Task: estimate the DFT-HSE06 result for vanadium (V, which isn't a vacancy) on La's site in hexagonal La2O3 in P-3m1 (remark: this method missed its lab check on levels).
Answer: zero phonon line (electron capture at charge +2) 2.81 eV, relaxation energy (electron capture at charge +2) 1.41 eV, mean phonon energy (electron capture at charge +2) 86 meV, lower bound on the Huang Rhys factor (electron capture at charge +2) 16.4, classical barrier to nonradiative capture (electron capture at charge +2) 0.35 eV and emission peak if radiative (electron capture at charge +2) 1.40 eV

Task: estimate the r2SCAN-D4//ωB97X-D3(BJ) result for the gas-phase abstraction TiBr4 + SiCl3 → TiBr3 + SiBrCl3 (remark: the same calculation in ωB97M-V missed its lab check on transition metals' reaction enthalpies).
Answer: reaction enthalpy at 298 K -36.8 kJ/mol

Q: What does rev-vdW-DF2 give for an isolated Ta adatom on the bare GaN(10-10) surface (unreacted with the surface) (remark: the same calculation in r2SCAN+rVV10 missed its lab check)?
A: The binding energy against the free atom (positive if bound) is 6.28 eV.

Task: estimate the r2SCAN+rVV10 result for Pt4 cluster on W(110) (lowest flat-lying form).
Answer: shortest Pt-Pt distance within the cluster 2.70 Å, shortest distance to a surface W atom 2.52 Å, net Bader charge on the cluster -2.96 e, net Hirshfeld spin moment on the cluster 0.0 μB and adhesion energy against the free cluster frozen in this shape (positive if bound) 21.46 eV